Calculations on cubic GaP with HSEsol, of the electrons alone, at long wavelengths yield a birefringence of 0.000 and a refractive index of 2.998. Experimentally, it has a refractive index of 3.37 (sphalerite).